| formula | symmetry | case | theory | near-Fermi-level density of states (DOS, window half-width ≈ 0.2 eV) [states/eV per atom] | ⟨v$_{F}$⟩ [10⁵ m/s] |
|---|---|---|---|---|---|
| MgLa2 | I4/mmm | at 6 GPa | BEEF-vdW | 1.108 | 3.617 |
| Ag | Im-3m | - | GGA-PBEsol | 0.279 | 13.76 |